Computed values

dissociation of adsorbed CH$_2$CHCHCHO into adsorbed CH$_2$CHCHCO and H on Ir(211)
functional: r2SCAN+rVV10//rev-vdW-DF2
remark: not checked against measurements
energy of reaction with all species adsorbed separately: 0.08 eV

reaction RhCl(PF$_3$)⁺(g) → RhCl(g) + PF$_3$⁺(g)
functional: ωB97M-V//ωB97X-D3(BJ)
remark: not checked against measurements
ΔE$_{diss}$(0 K): 4.35 eV

elementary step Al(N(CH$_3$)$_2$)I2* ⟶ AlI$_2$* + N(CH$_3$)$_2$* on Al/Sc-terminated Al$_3$Sc(111)
functional: r2SCAN+rVV10//rev-vdW-DF2
remark: this method puts whole depositions too far uphill
energy of reaction with all species adsorbed separately: 0.44 eV

lone Cu adatom on an Ni-doped Cu(100) surface (1/4 of top-layer sites substituted)
functional: transition-state theory on r2SCAN+rVV10
remark: not checked against measurements; the added element's arrangement is assumed
jump rate per path along the easiest diffusion direction at 25 °C: 1.6 s⁻¹
jump rate per path along the easiest diffusion direction at 100 °C: 480 s⁻¹
jump rate per path along the easiest diffusion direction at 250 °C: 330000 s⁻¹
jump rate per path along the easiest diffusion direction at 400 °C: 1.2e+07 s⁻¹

amorphous Si4O5N2, reaction Si-O + NH3 → Si-NH2 + H-O of one molecule with one Si-O bond, at the bond with the lowest transition state found
functional: PBE0-D3(BJ) on r2SCAN+rVV10 geometries
remark: barely checked against measurements; a learned potential made the glass; probably about 0.2 eV too low, to judge by coupled cluster on molecules
energy barrier relative to the most stable pre-reaction complex at the bond: 0.62 eV

NiSi (space group Pnma), free-standing 0.77 nm thick (100) film, 12 atomic layers, both faces Si-terminated and cut 0.87 Å above the next Ni layer, with 5.4 H atoms/nm² adsorbed in an ordered layer on the top face
functional: r2SCAN
remark: this method missed its lab check on elements' work functions
average work function of the top and bottom surfaces: 4.97 eV

amorphous In-Ga-O with In:Ga = 1:1, O atom (bonded to 1 In and 2 Ga; 2.55 Å from the defect) at interstitial H (charge -1; as H on metal; nearest metals In at 1.9 Å, In at 2.0 Å, Ga at 2.6 Å, In at 2.9 Å and Ga at 3.4 Å)
functional: r2SCAN
remark: not checked against measurements; a learned potential made the glass; usually not the lowest form at this charge; includes a lasting rearrangement of the glass; without the cell's charged background, about 0.2 eV higher per unit of positive charge; with the core hole its sign may differ
initial-state O 1s core-level binding energy shift relative to the O average in the defect-free film: 0.47 eV
defect-induced initial-state shift in the O 1s binding energy of the same atom: -0.04 eV

2H-tungsten disulphide, Na$_\text{W}$, optimal growth conditions for doping, Na at -1.89 eV and W at -2.49 eV on a chemical-potential scale where the pure elements are 0
functional: r2SCAN+rVV10 with HSE06 band edges
remark: not checked against measurements
formation energy at the VBM for charge state 0: 4.45 eV
formation energy at the VBM for charge state -1: 4.73 eV
formation energy at the VBM for charge state -2: 5.73 eV
midgap formation energy: 3.94 eV

breaking of the In-O bond in a cluster model of In$_2$O$_3$, InF$_2$(H$_2$O)-OIn(OH)$_2$(H$_2$O), on reaction with HF in the aqueous phase, 3 additional explicit waters, etchant concentration 1 mol/L, via initial coordination of the entering group to the metal
functional: PBE0-D3(BJ)/SMD//B3LYP-D4
remark: this method missed its lab check; includes the metal's uptake of water; the metal may hold too few waters; forms with a further bridge, which can be much lower, were left out
ΔG of the reactant complex vs. separated reactants (25 °C): -55.8 kJ/mol
Gibbs energy of activation Δ‡G for TS1 measured from the isolated reactants (formation of the In-F bond, 25 °C): -35.9 kJ/mol
Gibbs energy with respect to the infinitely separated reactants of the intermediate with the bond intact and a new group other than water coordinated to the metal at 25 °C: -83.7 kJ/mol
ΔG$_{TS2}$ (In-O breaking + H transfer, T = 25 °C, relative to the free reactants): -40.9 kJ/mol
G(product complex) − G(separated reactants) at 25 °C: -51.1 kJ/mol

SiCl$_4$ on Si-terminated NiSi$_2$(111)
functional: rev-vdW-DF2
adsorption zero-point energy difference, adsorbed minus free state: 0.02 eV
net atoms-in-molecules (AIM) charge of the adsorbate: -0.04 e
ΔΦ (after minus before adsorption) at one adsorbate per 1.15 nm²: -0.10 eV
wavenumber of the stiffest harmonic adsorbate mode: 594 cm⁻¹

unimolecular decomposition of ZrF(NH$_2$)(g) to Zr(NH$_2$)(g) and F(g)
functional: ωB97M-V//ωB97X-D3(BJ)
remark: not checked against measurements; a ground state's spin is unsure
bond dissociation energy D_0: 6.59 eV

gaseous RuI(CO), name: carbonyliodoruthenium
functional: CCSD(T)//ωB97X-D3(BJ)
remark: not checked against measurements; a ground state's spin is unsure; probably a little low, as the bonds to iodine come out too short
EA (vertical): 2.41 eV